DFT results

Task: estimate the r2SCAN+rVV10 result for the reaction HI(g) → I(surface) + 1/2 H2(g) on initially bare Cu(110), after adsorbing 1.4 I per nm² (0.72 nm² cell) (remark: this method missed its lab check).
Answer: coverage-averaged reaction energy, 0 → this coverage -2.22 eV